Simulation summary

- SnGe<sub>5</sub>N<sub>8</sub> in F-43m, no. 216, ε<sub>biax</sub> = -1.6% in the (001) plane: r²SCAN+SOC energy relative to the unstrained cell 6.139 meV/atom, mean in-plane stress, positive in tension -6.001 GPa
- Cd<sub>5</sub>S<sub>3</sub>Te<sub>2</sub> in I-4m2, no. 119, uniaxially strained by -2.25% along [001], zero transverse strain: r2SCAN energy relative to the unstrained cell 2.672 meV/atom, uniaxial stress, positive in tension -1.321 GPa
- Na<sub>2</sub>NiZnO<sub>4</sub> in P2/m, no. 10, uniaxially strained by +2.4% along [100]: HSE06 energy relative to the unstrained cell 3.598 meV/atom, uniaxial stress, positive in tension 4.641 GPa
- BSi<sub>2</sub>As in I-42d, no. 122, ε<sub>biax</sub> = +0.75% in the (001) plane: MACE-MPA-0 (machine-learned potential) energy relative to the unstrained cell 0.610 meV/atom, mean in-plane stress, positive in tension 0.799 GPa
- orthorhombic perovskite KNbO<sub>3</sub>, ε<sub>biax</sub> = +1.6% in the (010) plane: PET-OMat-S+D3(BJ) (machine-learned potential) energy relative to the unstrained cell 6.248 meV/atom, mean in-plane stress, positive in tension 4.537 GPa
- Cu<sub>2</sub>CdGeSe<sub>3</sub>Te in Cm, no. 8, uniaxially strained by +1% along [010], zero transverse strain: LDA energy relative to the unstrained cell 0.776 meV/atom, uniaxial stress, positive in tension 1.033 GPa
- h-BN in P6<sub>3</sub>/mmc, no. 194, uniaxially strained by +3.6% along [1-100]: rev-vdW-DF2 energy relative to the unstrained cell 28.65 meV/atom, uniaxial stress, positive in tension 28.22 GPa
- ilmenite-type ZnTiO<sub>3</sub>, uniaxially strained by +2.25% along [0001]: PET-OMat-S+D3(BJ) (machine-learned potential) energy relative to the unstrained cell 3.036 meV/atom, uniaxial stress, positive in tension 4.159 GPa